Simulation summary

ScIn₃Se₆ (R3m); r2SCAN+rVV10; calculated lowest direct bandgap 1.13 eV
LiCaP (Pm); LAK; calculated lowest direct bandgap 1.72 eV